MgCdSn2P4 [I-4]
functional: optB88-vdW
ΔH_mix relative to CdSnP₂ (I4̄2d) and MgSnP₂ (I4̄2d): -0.700 meV per atom